According to DFT-r2SCAN, orthorhombic copper zinc germanium sulfide has a hydrostatic piezoelectric charge coefficient of 0.3 pC/N, a lowest eigenvalue of the piezoelectric strain tensor d_3jk (field along polar axis 3) of -1.2 pC/N, a highest piezoelectric charge constant in shear of 2.2 pC/N and a maximum thickness-shear mode (TSM) coupling k² of 0.3 %.

According to DFT-r2SCAN, Sm3GaO6 in Cmc21 has a hydrostatic piezoelectric charge coefficient of 0.5 pC/N, a lowest eigenvalue of the piezoelectric strain tensor d_3jk (field along polar axis 3) of -0.94 pC/N, a highest piezoelectric charge constant in shear of 6.4 pC/N and a maximum thickness-shear mode (TSM) coupling k² of 1.6 %.

According to DFT-r2SCAN, Zr5Sc2O13 in R3, #146 has a hydrostatic piezoelectric charge coefficient of 1.8 pC/N, a lowest eigenvalue of the piezoelectric strain tensor d_3jk (field along polar axis 3) of -0.5 pC/N, a highest piezoelectric charge constant in shear of 2.7 pC/N and a maximum thickness-shear mode (TSM) coupling k² of 0.2 %.

At the r2SCAN+U level, CoBaCsF6 in F-43m, #216 shows a hydrostatic piezoelectric charge coefficient of 0.0 pC/N, a highest piezoelectric charge constant in shear of 27.2 pC/N and a maximum thickness-shear mode (TSM) coupling k² of 9.5 %.